{"formula": "NiSi4Ti", "sg": "P4/mmm", "case": "-1.6% biaxial strain in the (100) plane", "xc": "SevenNet-0 (machine-learned potential)", "volume [Å³/atom]": 15}
{"formula": "CsKS", "sg": "R-3m", "xc": "DFT (LDA)", "volume [Å³/atom]": 36}